Relaxed structures from a DFT study of the reaction O-AlH2(NMe3)* + O3 → O-AlH(NMe3)(OOOH)* (oxidant's insertion; following O-H* + AlH3(NMe3) → O-AlH2(NMe3)* + H2; the grafted Al is bonded to one O of the surface) on α-cristobalite SiO2(101) with 4.9 single silanols per nm²

They can include metastable forms and reference structures, such as a clean host or a free molecule. Learned potentials proposed many of the starting structures, and made any amorphous part.

A slab (AlC3H26NO64Si32), relaxed in r2SCAN+rVV10 with the first 40 atoms held:
127
Lattice="12.8567 0 0 -2.0524 12.6918 0 0 0 25" pbc="T T F"
H 7.08 2.814 6
H 3.353 5.987 6
H -0.375 9.16 6
H 8.755 12.333 6
H 1.73 0.184 6.474
H 10.859 3.357 6.474
H 7.132 6.53 6.474
H 3.405 9.703 6.474
O 5.86 1.102 7.332
O 2.133 4.275 7.332
O 11.262 7.448 7.332
O 7.535 10.621 7.332
Si 6.589 2.542 7.355
Si 2.862 5.715 7.355
Si -0.866 8.888 7.355
Si 8.264 12.061 7.355
Si 2.254 0.295 7.843
O 9.267 0.518 7.774
Si 11.383 3.467 7.843
O 5.539 3.691 7.774
Si 7.656 6.64 7.843
O 1.812 6.864 7.774
Si 3.929 9.813 7.843
O 10.941 10.037 7.774
O 0 2.816 7.898
O 9.129 5.989 7.898
O 5.402 9.162 7.898
O 1.675 12.335 7.898
Si 5.232 0.017 8.345
O 2.383 1.84 8.29
Si 1.505 3.19 8.345
O 11.512 5.013 8.29
Si 10.634 6.363 8.345
O 7.785 8.186 8.29
Si 6.907 9.536 8.345
O 4.058 11.358 8.29
O 7.806 2.577 8.414
O 4.078 5.75 8.414
O 0.351 8.923 8.414
O 9.481 12.096 8.414
Si 10.777 11.238 8.849
Si 9.107 1.72 8.855
O 10.408 2.677 8.863
Si 5.378 4.893 8.853
O 6.681 5.847 8.863
Si 1.65 8.064 8.852
O 2.953 9.019 8.864
O -0.775 12.191 8.866
O 5.235 0.659 9.827
O 1.527 3.833 9.822
O 10.671 7.007 9.821
O 6.925 10.177 9.826
O 1.455 7.469 10.341
O 10.548 10.66 10.339
O 8.942 1.153 10.361
O 5.192 4.328 10.357
O 0.105 2.143 11.241
O 9.215 5.331 11.217
O 5.478 8.514 11.243
Si 4.589 0.413 11.286
Si 0.866 3.575 11.263
Si 9.995 6.749 11.255
Si 6.268 9.929 11.275
O 1.75 11.691 11.256
O -0.168 4.769 11.605
O 8.971 7.95 11.588
O 5.256 11.131 11.637
O 3.581 1.624 11.653
Si 9.409 1.363 11.9
Si 5.671 4.54 11.891
Si 1.935 7.69 11.873
Si 11.069 10.837 11.86
O -0.321 10.204 12.035
O 7.144 3.93 12.132
O 3.407 7.073 12.114
O 10.884 0.762 12.168
O 2.054 9.251 12.236
O 9.521 2.93 12.281
O 5.792 6.104 12.275
O -1.667 12.399 12.267
O 5.774 0.442 12.386
Si 12.442 1.106 12.38
O 2.024 3.613 12.389
Si 8.689 4.308 12.367
O 11.148 6.766 12.391
Si 4.944 7.475 12.373
O 7.439 9.933 12.394
Si 1.212 10.629 12.369
Si -0.384 5.905 12.74
Si 8.756 9.064 12.745
O 8.356 0.58 12.84
Si 3.35 2.767 12.779
O 4.626 3.76 12.846
O 0.885 6.901 12.827
O 10.034 10.056 12.838
Si 5.033 12.271 12.771
O -0.141 1.777 13.845
O 8.914 5.027 13.818
O 5.131 8.168 13.837
O 1.369 11.255 13.814
H 0.796 1.838 14.092
O 2.959 2.133 14.22
H 9.818 4.981 14.159
O -0.73 5.197 14.169
H 8.694 7.391 14.224
H 6.028 8.155 14.195
O 8.447 8.322 14.163
O 4.75 11.596 14.221
H -0.342 4.33 14.332
H 4.851 10.643 14.314
H 3.556 1.511 14.683
H -0.931 12.102 14.844
H -0.45 9.769 15.108
Al 1.982 11.549 15.399
H 4.287 0.428 15.661
C -0.793 12.242 15.914
H 1.602 0.568 16.101
H 2.865 10.444 16.121
C -0.244 9.906 16.169
N 0.229 11.289 16.399
H -1.744 12.077 16.429
H 0.531 9.206 16.478
H -1.159 9.721 16.74
C 0.469 11.501 17.839
H 0.836 12.515 17.995
H 1.219 10.791 18.184
H -0.457 11.36 18.404

A slab (AlC3H26NO64Si32), relaxed in r2SCAN+rVV10 with the first 40 atoms held:
127
Lattice="12.8567 0 0 -2.0524 12.6918 0 0 0 25" pbc="T T F"
H 7.08 2.814 6
H 3.353 5.987 6
H -0.375 9.16 6
H 8.755 12.333 6
H 1.73 0.184 6.474
H 10.859 3.357 6.474
H 7.132 6.53 6.474
H 3.405 9.703 6.474
O 5.86 1.102 7.332
O 2.133 4.275 7.332
O 11.262 7.448 7.332
O 7.535 10.621 7.332
Si 6.589 2.542 7.355
Si 2.862 5.715 7.355
Si -0.866 8.888 7.355
Si 8.264 12.061 7.355
Si 2.254 0.295 7.843
O 9.267 0.518 7.774
Si 11.383 3.467 7.843
O 5.539 3.691 7.774
Si 7.656 6.64 7.843
O 1.812 6.864 7.774
Si 3.929 9.813 7.843
O 10.941 10.037 7.774
O 0 2.816 7.898
O 9.129 5.989 7.898
O 5.402 9.162 7.898
O 1.675 12.335 7.898
Si 5.232 0.017 8.345
O 2.383 1.84 8.29
Si 1.505 3.19 8.345
O 11.512 5.013 8.29
Si 10.634 6.363 8.345
O 7.785 8.186 8.29
Si 6.907 9.536 8.345
O 4.058 11.358 8.29
O 7.806 2.577 8.414
O 4.078 5.75 8.414
O 0.351 8.923 8.414
O 9.481 12.096 8.414
Si 1.648 8.064 8.849
Si 10.778 11.239 8.842
Si 9.108 1.719 8.851
O 10.407 2.678 8.863
Si 5.376 4.892 8.857
O 6.681 5.846 8.864
O 2.953 9.016 8.865
O -0.774 12.191 8.866
O 5.257 0.659 9.829
O 1.544 3.846 9.815
O 10.648 7.002 9.828
O 6.933 10.155 9.835
O 1.426 7.476 10.336
O 10.551 10.654 10.327
O 8.955 1.131 10.351
O 5.184 4.327 10.36
O 0.143 2.136 11.213
O 1.84 11.626 11.227
Si 4.638 0.367 11.29
Si 0.902 3.566 11.26
O 9.238 5.344 11.283
Si 10.021 6.76 11.293
O 5.531 8.487 11.306
Si 6.319 9.901 11.301
O -0.135 4.745 11.629
O 3.602 1.542 11.689
O 9.015 7.964 11.669
O 5.292 11.1 11.654
Si -1.727 10.839 11.822
Si 9.465 1.353 11.873
Si 5.691 4.494 11.891
Si 1.965 7.649 11.852
O -0.266 10.176 11.949
O 3.436 7.007 11.994
O 10.937 0.736 12.126
O 7.168 3.872 12.075
O 9.571 2.918 12.24
O -1.583 12.402 12.216
Si 12.493 1.089 12.346
O 5.803 6.047 12.324
O 2.107 9.202 12.264
Si 1.26 10.584 12.333
O 5.823 0.391 12.394
O 2.071 3.579 12.372
Si 8.699 4.273 12.378
O 11.212 6.769 12.388
Si 4.951 7.416 12.382
O 7.501 9.94 12.403
O 8.423 0.575 12.839
Si 3.375 2.713 12.786
O 4.668 3.681 12.848
Si -0.344 5.889 12.758
O 0.943 6.866 12.837
Si 8.836 9.113 12.802
O 10.118 10.1 12.844
Si 5.109 12.258 12.765
O -0.108 1.746 13.82
O 1.36 11.24 13.771
O 8.823 4.89 13.874
O 5.125 8.002 13.887
H 0.826 1.817 14.077
H 4.801 8.887 14.086
O 2.946 2.105 14.232
H 9.711 5.084 14.195
O -0.681 5.199 14.194
O 4.91 11.511 14.201
H -0.356 4.303 14.335
O 8.716 8.504 14.297
H 7.961 7.934 14.473
H 3.481 1.441 14.699
H -0.573 9.583 14.675
H -1.086 11.933 14.678
H 5.298 11.908 14.982
Al 1.742 11.378 15.442
H 3.997 0.234 15.846
C -0.461 9.576 15.758
C -1.069 11.916 15.766
H 0.311 8.86 16.038
H 1.257 0.212 16.135
H 2.677 10.286 16.124
H 10.795 11.647 16.139
H -1.415 9.289 16.208
N -0.064 10.929 16.221
C 0.02 10.943 17.694
H 0.758 10.21 18.017
H 0.329 11.934 18.026
H -0.953 10.701 18.131

A slab (AlC3H26NO64Si32), relaxed in r2SCAN+rVV10 with the first 40 atoms held:
127
Lattice="12.8567 0 0 -2.0524 12.6918 0 0 0 25" pbc="T T F"
H 7.08 2.814 6
H 3.353 5.987 6
H -0.375 9.16 6
H 8.755 12.333 6
H 1.73 0.184 6.474
H 10.859 3.357 6.474
H 7.132 6.53 6.474
H 3.405 9.703 6.474
O 5.86 1.102 7.332
O 2.133 4.275 7.332
O 11.262 7.448 7.332
O 7.535 10.621 7.332
Si 6.589 2.542 7.355
Si 2.862 5.715 7.355
Si -0.866 8.888 7.355
Si 8.264 12.061 7.355
Si 2.254 0.294 7.843
O 9.266 0.518 7.774
Si 11.383 3.467 7.843
O 5.539 3.691 7.774
Si 7.656 6.64 7.843
O 1.812 6.864 7.774
Si 3.929 9.813 7.843
O 10.942 10.037 7.774
O 0 2.816 7.898
O 9.129 5.989 7.898
O 5.402 9.162 7.898
O 1.675 12.335 7.898
Si 5.232 0.017 8.345
O 2.383 1.84 8.29
Si 1.505 3.19 8.345
O 11.512 5.013 8.29
Si 10.634 6.363 8.345
O 7.785 8.186 8.29
Si 6.907 9.536 8.345
O 4.058 11.358 8.29
O 7.806 2.577 8.414
O 4.078 5.75 8.414
O 0.351 8.923 8.414
O 9.48 12.096 8.414
Si 10.777 11.239 8.841
Si 9.108 1.719 8.852
O 10.407 2.678 8.864
Si 5.376 4.891 8.857
O 6.68 5.846 8.865
Si 1.648 8.064 8.85
O 2.953 9.016 8.865
O -0.775 12.191 8.866
O 5.261 0.66 9.828
O 1.543 3.843 9.817
O 10.648 7.002 9.828
O 6.934 10.157 9.834
O 1.43 7.478 10.339
O 10.544 10.652 10.325
O 8.955 1.131 10.351
O 5.183 4.326 10.36
O 0.148 2.133 11.221
O 1.851 11.623 11.225
Si 4.644 0.366 11.29
Si 0.907 3.563 11.265
O 9.249 5.338 11.286
Si 10.026 6.757 11.294
O 5.542 8.483 11.307
Si 6.326 9.899 11.303
O -0.129 4.742 11.639
O 3.605 1.538 11.69
O 9.017 7.957 11.673
O 5.297 11.093 11.661
Si -1.723 10.833 11.815
Si 9.468 1.349 11.873
Si 5.697 4.49 11.889
Si 1.972 7.651 11.853
O -0.261 10.171 11.925
O 3.443 7.01 11.996
O 10.94 0.73 12.121
O 7.174 3.867 12.065
O 9.577 2.913 12.242
O -1.578 12.395 12.213
Si 12.496 1.081 12.348
O 5.809 6.043 12.323
O 2.111 9.203 12.269
Si 1.259 10.583 12.325
O 5.83 0.394 12.394
O 2.078 3.576 12.376
Si 8.704 4.267 12.378
O 11.22 6.772 12.387
Si 4.96 7.413 12.383
O 7.511 9.941 12.401
O 8.426 0.573 12.839
Si 3.383 2.709 12.787
O 4.677 3.675 12.848
Si -0.337 5.892 12.761
O 0.952 6.866 12.839
Si 8.842 9.11 12.803
O 10.13 10.089 12.843
Si 5.113 12.254 12.768
O -0.108 1.726 13.827
O 1.337 11.244 13.763
O 8.817 4.882 13.874
O 5.139 7.997 13.888
H 0.825 1.795 14.086
H 4.807 8.877 14.095
O 2.958 2.1 14.234
H 9.702 5.078 14.203
O -0.678 5.213 14.202
O 4.918 11.496 14.198
O 8.718 8.505 14.3
H -0.328 4.332 14.365
H 7.948 7.957 14.481
H -0.597 9.547 14.619
H 3.49 1.429 14.691
H -1.116 11.901 14.693
H 5.158 11.958 15.003
Al 1.712 11.316 15.44
C -0.502 9.514 15.703
C -1.092 11.858 15.779
H 3.981 0.158 15.896
H 0.255 8.779 15.979
H -1.468 9.232 16.13
H 2.649 10.196 16.075
H 1.247 0.142 16.171
N -0.094 10.85 16.204
H 10.772 11.589 16.151
C -0.006 10.821 17.678
H 0.728 10.074 17.978
H 0.309 11.8 18.039
H -0.979 10.571 18.109

A slab (AlC3H26NO64Si32), relaxed in r2SCAN+rVV10 with the first 40 atoms held:
127
Lattice="12.8567 0 0 -2.0524 12.6918 0 0 0 25" pbc="T T F"
H 7.08 2.814 6
H 3.353 5.987 6
H -0.375 9.16 6
H 8.755 12.333 6
H 1.73 0.184 6.474
H 10.859 3.357 6.474
H 7.132 6.53 6.474
H 3.405 9.703 6.474
O 5.86 1.102 7.332
O 2.133 4.275 7.332
O 11.262 7.448 7.332
O 7.535 10.621 7.332
Si 6.589 2.542 7.355
Si 2.862 5.715 7.355
Si -0.866 8.888 7.355
Si 8.264 12.061 7.355
Si 2.254 0.295 7.843
O 9.267 0.518 7.774
Si 11.383 3.467 7.843
O 5.539 3.691 7.774
Si 7.656 6.64 7.843
O 1.812 6.864 7.774
Si 3.929 9.813 7.843
O 10.941 10.037 7.774
O 0 2.816 7.898
O 9.129 5.989 7.898
O 5.402 9.162 7.898
O 1.675 12.335 7.898
Si 5.232 0.017 8.345
O 2.383 1.84 8.29
Si 1.505 3.19 8.345
O 11.512 5.013 8.29
Si 10.634 6.363 8.345
O 7.785 8.186 8.29
Si 6.907 9.536 8.345
O 4.058 11.358 8.29
O 7.806 2.577 8.414
O 4.078 5.75 8.414
O 0.351 8.923 8.414
O 9.481 12.096 8.414
Si 1.646 8.063 8.844
Si 10.779 11.239 8.845
Si 9.108 1.72 8.852
O 10.408 2.678 8.863
Si 5.377 4.893 8.856
O 6.681 5.846 8.863
O 2.952 9.015 8.866
O -0.774 12.192 8.864
O 5.27 0.659 9.826
O 1.545 3.834 9.823
O 10.651 7.003 9.827
O 6.925 10.14 9.844
O 1.401 7.461 10.321
O 10.567 10.661 10.336
O 8.948 1.137 10.35
O 5.186 4.336 10.361
O 0.137 2.124 11.218
O 1.827 11.639 11.221
Si 4.633 0.376 11.279
Si 0.897 3.551 11.266
O 9.239 5.333 11.264
Si 10.017 6.751 11.285
O 5.52 8.488 11.334
Si 6.313 9.898 11.318
O 3.6 1.564 11.645
O -0.144 4.73 11.627
O 9.007 7.952 11.66
O 5.308 11.111 11.677
Si 1.947 7.637 11.829
Si -1.727 10.846 11.839
Si 9.452 1.35 11.876
Si 5.688 4.513 11.893
O 3.413 6.985 11.963
O -0.262 10.194 11.985
O 10.925 0.733 12.12
O 7.162 3.888 12.084
O 9.561 2.916 12.249
O 2.099 9.191 12.23
O -1.592 12.404 12.245
O 5.797 6.066 12.328
Si 1.275 10.588 12.332
O 5.802 0.406 12.397
Si 12.478 1.087 12.358
O 2.057 3.566 12.393
Si 8.698 4.276 12.374
O 11.203 6.757 12.387
Si 4.911 7.417 12.393
O 7.498 9.924 12.423
O 8.413 0.572 12.837
Si 3.38 2.713 12.765
O 4.656 3.699 12.84
Si -0.352 5.875 12.752
O 0.932 6.858 12.826
Si 8.839 9.094 12.801
O 10.113 10.088 12.842
Si 5.083 12.274 12.782
O -0.142 1.762 13.826
O 1.45 11.216 13.784
O 8.835 4.922 13.858
O 5.007 8.009 13.898
H 0.777 1.759 14.131
O 3.012 2.044 14.206
H 9.73 5.058 14.192
O -0.673 5.193 14.196
H -0.372 4.287 14.326
H 4.282 8.534 14.27
O 8.744 8.464 14.29
O 4.777 11.646 14.252
H 8.11 7.755 14.43
H -0.268 9.031 14.357
H 3.556 1.314 14.522
H 5.457 11.105 14.66
H -0.868 11.225 15.088
H 0.811 8.018 15.339
H 3.065 9.453 15.33
Al 2.104 10.746 15.324
C -0.004 8.739 15.372
H -0.881 8.284 15.843
N 0.425 9.935 16.135
C -0.662 10.939 16.118
H 2.349 11.978 16.303
H -1.569 10.521 16.564
H -0.346 11.818 16.68
H 1.527 8.809 17.527
C 0.727 9.548 17.527
H -0.16 9.12 18.003
H 1.049 10.428 18.082

A slab (AlC3H26NO67Si32), relaxed in r2SCAN+rVV10 with the first 40 atoms held:
130
Lattice="12.8567 0 0 -2.0524 12.6918 0 0 0 25" pbc="T T F"
H 7.08 2.814 6
H 3.353 5.987 6
H -0.375 9.16 6
H 8.755 12.333 6
H 1.73 0.184 6.474
H 10.859 3.357 6.474
H 7.132 6.53 6.474
H 3.405 9.703 6.474
O 5.86 1.102 7.332
O 2.133 4.275 7.332
O 11.262 7.448 7.332
O 7.535 10.621 7.332
Si 6.589 2.542 7.355
Si 2.862 5.715 7.355
Si -0.866 8.888 7.355
Si 8.264 12.061 7.355
Si 2.254 0.295 7.843
O 9.267 0.518 7.774
Si 11.383 3.467 7.843
O 5.539 3.691 7.774
Si 7.656 6.64 7.843
O 1.812 6.864 7.774
Si 3.929 9.813 7.843
O 10.941 10.037 7.774
O 0 2.816 7.898
O 9.129 5.989 7.898
O 5.402 9.162 7.898
O 1.675 12.335 7.898
Si 5.232 0.017 8.345
O 2.383 1.84 8.29
Si 1.505 3.19 8.345
O 11.512 5.013 8.29
Si 10.634 6.363 8.345
O 7.785 8.186 8.29
Si 6.907 9.536 8.345
O 4.058 11.358 8.29
O 7.806 2.577 8.414
O 4.078 5.75 8.414
O 0.351 8.923 8.414
O 9.481 12.096 8.414
Si 5.376 4.893 8.848
Si 1.647 8.061 8.843
Si 9.105 1.72 8.855
O 10.408 2.674 8.865
O 6.68 5.848 8.864
O 2.952 9.017 8.864
Si 10.785 11.237 8.855
O -0.777 12.2 8.862
O 5.241 0.705 9.799
O 1.511 3.819 9.833
O 10.67 7.001 9.824
O 6.912 10.168 9.838
O 5.171 4.319 10.342
O 1.432 7.43 10.309
O 8.921 1.159 10.364
O 10.646 10.647 10.356
Si 4.57 0.453 11.238
O 1.773 11.714 11.2
O 0.088 2.19 11.315
Si 0.877 3.605 11.301
O 9.237 5.347 11.274
Si 10.037 6.755 11.28
O 5.545 8.501 11.327
Si 6.309 9.922 11.313
O 3.557 1.642 11.621
O 9.012 7.962 11.613
O -0.126 4.82 11.652
O 5.281 11.115 11.7
Si 1.984 7.669 11.809
Si 9.428 1.356 11.893
Si 5.702 4.504 11.858
Si -1.698 10.868 11.881
O 7.172 3.862 12.021
O 3.444 7.003 11.979
O 10.887 0.712 12.115
O 2.153 9.243 12.088
O -0.225 10.271 12.158
O -1.622 12.437 12.242
O 5.778 0.501 12.317
O 9.544 2.912 12.304
O 5.847 6.063 12.265
Si 1.354 10.625 12.339
Si 12.428 1.104 12.403
O 2.052 3.621 12.412
Si 8.692 4.281 12.37
O 11.199 6.785 12.398
Si 4.953 7.407 12.372
O 7.505 9.958 12.408
Si 5.014 12.334 12.722
Si 3.373 2.769 12.779
O 4.673 3.731 12.834
Si -0.315 5.964 12.793
O 0.951 6.968 12.832
Si 8.835 9.091 12.752
O 10.105 10.088 12.843
O 8.376 0.57 12.855
O 1.759 11.196 13.764
O 12.566 1.688 13.91
O 8.903 4.886 13.865
O 4.956 8.007 13.879
H 8.693 5.814 14.022
O 8.61 8.266 14.14
H 0.589 1.957 14.2
O 3.06 2.103 14.221
O 4.556 11.742 14.199
O -0.455 5.343 14.28
H 5.797 8.168 14.317
H 11.609 4.828 14.456
H 3.736 1.547 14.649
H 5.183 11.142 14.674
H 8.544 8.747 14.976
H -0.322 11.804 15.039
Al 2.736 11.602 15.136
H 0.423 9.53 15.232
O 6.233 10.094 15.414
H 4.762 0.474 15.539
O 7.199 10.794 15.939
H 3.597 10.508 16.06
C -0.045 11.976 16.077
H 2.283 0.33 16.203
C 0.737 9.7 16.26
O 8.214 10.136 16.326
N 1.104 11.119 16.429
H 1.602 9.075 16.477
H -0.897 11.749 16.728
H -0.084 9.437 16.936
C 1.497 11.374 17.823
H 1.818 12.411 17.92
H 2.325 10.718 18.088
H 0.655 11.191 18.498

A slab (AlC3H26NO67Si32, net moment 2 μB), relaxed in r2SCAN+rVV10 with the first 40 atoms held:
130
Lattice="12.8567 0 0 -2.0524 12.6918 0 0 0 25" pbc="T T F"
H 7.08 2.814 6
H 3.353 5.987 6
H -0.375 9.16 6
H 8.755 12.333 6
H 1.73 0.184 6.474
H 10.859 3.357 6.474
H 7.132 6.53 6.474
H 3.405 9.703 6.474
O 5.86 1.102 7.332
O 2.133 4.275 7.332
O 11.262 7.448 7.332
O 7.535 10.621 7.332
Si 6.589 2.542 7.355
Si 2.862 5.715 7.355
Si -0.866 8.888 7.355
Si 8.264 12.061 7.355
Si 2.254 0.295 7.843
O 9.267 0.518 7.774
Si 11.383 3.467 7.843
O 5.539 3.691 7.774
Si 7.656 6.64 7.843
O 1.812 6.864 7.774
Si 3.929 9.813 7.843
O 10.941 10.037 7.774
O 0 2.816 7.898
O 9.129 5.989 7.898
O 5.402 9.162 7.898
O 1.675 12.335 7.898
Si 5.232 0.017 8.345
O 2.383 1.84 8.29
Si 1.505 3.19 8.345
O 11.512 5.013 8.29
Si 10.634 6.363 8.345
O 7.785 8.186 8.29
Si 6.907 9.536 8.345
O 4.058 11.358 8.29
O 7.806 2.577 8.414
O 4.078 5.75 8.414
O 0.351 8.923 8.414
O 9.481 12.096 8.414
Si 5.374 4.892 8.849
Si 1.649 8.063 8.846
Si 10.78 11.239 8.845
Si 9.106 1.72 8.854
O 10.407 2.677 8.864
O 6.681 5.844 8.866
O 2.954 9.017 8.864
O -0.775 12.193 8.865
O 5.262 0.695 9.805
O 1.521 3.823 9.832
O 10.684 6.986 9.831
O 6.922 10.143 9.849
O 5.146 4.328 10.344
O 1.446 7.458 10.327
O 10.572 10.646 10.333
O 8.94 1.147 10.357
O 1.849 11.64 11.161
Si 4.634 0.386 11.256
O 0.147 2.133 11.285
Si 0.913 3.56 11.302
O 9.259 5.304 11.26
Si 10.055 6.712 11.285
O 5.565 8.439 11.312
Si 6.32 9.871 11.32
O 9.029 7.913 11.632
O 3.589 1.546 11.661
O -0.109 4.752 11.688
O 5.305 11.053 11.733
Si 1.988 7.665 11.836
Si -1.697 10.826 11.828
Si 9.456 1.323 11.884
Si 5.699 4.459 11.857
O 7.177 3.824 11.955
O 3.446 6.989 12.009
O -0.228 10.186 11.961
O 10.928 0.696 12.09
O 2.161 9.223 12.193
O -1.591 12.38 12.241
O 5.834 0.43 12.335
O 9.562 2.882 12.305
Si 8.689 4.234 12.341
O 5.838 6.011 12.316
Si 1.312 10.602 12.294
Si 12.472 1.061 12.382
O 2.097 3.567 12.401
O 11.21 6.728 12.414
Si 4.964 7.372 12.376
O 7.508 9.868 12.43
O 8.428 0.523 12.839
Si 3.399 2.693 12.792
O 4.701 3.655 12.838
Si -0.297 5.912 12.808
O 0.951 6.935 12.836
Si 8.864 9.058 12.76
O 10.151 10.033 12.83
Si 5.069 12.266 12.785
O 1.484 11.269 13.719
O 8.838 4.845 13.842
O -0.224 1.663 13.882
O 5.004 8.013 13.879
H 8.481 5.724 14.002
H 0.675 1.859 14.177
O 3.046 2.058 14.242
O 8.629 8.355 14.22
O -0.422 5.319 14.308
H 5.865 8.083 14.303
O 4.662 11.729 14.259
H 11.778 4.633 14.455
H 3.634 1.405 14.65
H 5.145 11.035 14.714
H 9.41 8.238 14.766
H -0.284 9.514 14.758
H -0.755 11.846 15.01
H 3.528 9.249 15.146
Al 2.196 11.219 15.296
C -0.017 9.428 15.811
O 3.137 9.857 15.778
H 0.766 8.68 15.925
H 2.406 12.69 15.893
O 6.385 9.767 16.064
C -0.54 11.771 16.075
N 0.484 10.731 16.296
H 1.892 0.038 16.427
H -0.9 9.13 16.388
H -1.459 11.524 16.618
O 6.037 9.405 17.159
C 0.803 10.634 17.734
H 1.564 9.867 17.873
H 1.192 11.592 18.077
H -0.094 10.38 18.308

A slab (AlC3H26NO67Si32), relaxed in r2SCAN+rVV10 with the first 40 atoms held:
130
Lattice="12.8567 0 0 -2.0524 12.6918 0 0 0 25" pbc="T T F"
H 7.08 2.814 6
H 3.353 5.987 6
H -0.375 9.16 6
H 8.755 12.333 6
H 1.73 0.184 6.474
H 10.859 3.357 6.474
H 7.132 6.53 6.474
H 3.405 9.703 6.474
O 5.86 1.102 7.332
O 2.133 4.275 7.332
O 11.262 7.448 7.332
O 7.535 10.621 7.332
Si 6.589 2.542 7.355
Si 2.862 5.715 7.355
Si -0.866 8.888 7.355
Si 8.264 12.061 7.355
Si 2.254 0.295 7.843
O 9.267 0.518 7.774
Si 11.383 3.467 7.843
O 5.539 3.691 7.774
Si 7.656 6.64 7.843
O 1.812 6.864 7.774
Si 3.929 9.813 7.843
O 10.941 10.037 7.774
O 0 2.816 7.898
O 9.129 5.989 7.898
O 5.402 9.162 7.898
O 1.675 12.335 7.898
Si 5.232 0.017 8.345
O 2.383 1.84 8.29
Si 1.505 3.19 8.345
O 11.512 5.013 8.29
Si 10.634 6.363 8.345
O 7.785 8.186 8.29
Si 6.907 9.536 8.345
O 4.058 11.358 8.29
O 7.806 2.577 8.414
O 4.078 5.75 8.414
O 0.351 8.923 8.414
O 9.481 12.096 8.414
Si 5.376 4.893 8.847
Si 1.646 8.062 8.841
Si 9.106 1.72 8.856
O 10.408 2.675 8.864
O 6.679 5.849 8.865
O 2.954 9.014 8.865
Si 10.784 11.237 8.853
O -0.776 12.199 8.862
O 5.254 0.705 9.8
O 1.518 3.821 9.832
O 10.68 7.001 9.823
O 6.901 10.153 9.844
O 5.171 4.317 10.34
O 1.417 7.433 10.306
O 8.93 1.16 10.366
O 10.633 10.645 10.35
Si 4.596 0.43 11.243
O 1.82 11.68 11.179
O 0.112 2.172 11.306
Si 0.892 3.59 11.301
O 9.241 5.36 11.275
Si 10.052 6.762 11.283
Si 6.328 9.939 11.336
O 5.56 8.518 11.402
O 3.563 1.603 11.631
O 9.046 7.978 11.621
O -0.115 4.798 11.663
O 5.303 11.13 11.719
Si 1.988 7.653 11.799
Si 9.443 1.363 11.893
Si 5.707 4.485 11.855
O 3.448 6.968 11.935
Si -1.683 10.852 11.867
O 7.184 3.86 12.008
O 10.902 0.716 12.113
O 2.174 9.219 12.11
O -0.205 10.249 12.096
O -1.605 12.421 12.238
O 5.792 0.49 12.331
O 9.563 2.923 12.295
O 5.832 6.041 12.287
Si 1.366 10.607 12.32
Si 12.447 1.089 12.397
O 2.073 3.604 12.406
Si 8.702 4.286 12.365
O 11.218 6.774 12.398
Si 4.944 7.388 12.371
O 7.543 9.989 12.405
Si 3.386 2.74 12.778
O 4.688 3.7 12.831
Si -0.302 5.947 12.798
O 0.974 6.941 12.835
Si 8.853 9.103 12.768
O 10.148 10.068 12.848
Si 5.036 12.341 12.756
O 8.392 0.592 12.863
O 1.72 11.205 13.743
O -0.26 1.677 13.903
O 8.897 4.888 13.863
O 4.988 8.009 13.882
H 8.688 5.816 14.021
H 0.625 1.938 14.186
O 3.068 2.095 14.229
O 8.617 8.326 14.177
O 4.595 11.762 14.236
O -0.44 5.335 14.288
H 11.621 4.827 14.472
H 4.581 7.472 14.567
H 3.725 1.511 14.652
H 7.881 8.646 14.714
H 5.247 11.238 14.731
H -0.44 11.983 14.898
H 0.132 9.661 15.14
Al 2.584 11.549 15.204
O 6.472 10.041 15.475
H 4.702 0.432 15.563
H 3.391 10.409 16.031
C -0.228 12.123 15.957
H 2.136 0.461 16.122
C 0.418 9.815 16.179
H 1.238 9.141 16.428
O 5.793 9.458 16.393
N 0.859 11.211 16.363
H -1.133 11.922 16.54
O 6.066 8.256 16.61
H -0.441 9.598 16.823
C 1.188 11.441 17.779
H 1.54 12.466 17.903
H 1.979 10.754 18.08
H 0.308 11.282 18.411
